{"compound": "MgLaPd2Ge2", "space_group": "P-3m1, No. 164", "system": "(10-10) slab, t_film = 11.2 Å", "method": "PBEsol+DMFT", "maximum dynamically screened moment of a d shell in the paramagnetic state [Bohr magnetons]": 0.022, "largest instantaneous d-shell magnetic moment [Bohr magnetons]": 0.708, "mass enhancement factor": 1.007}
{"compound": "VCl3", "space_group": "C2/m, No. 12", "method": "PBEsol+DMFT", "maximum dynamically screened moment of a d shell in the paramagnetic state [Bohr magnetons]": 2.021, "largest instantaneous d-shell magnetic moment [Bohr magnetons]": 2.253}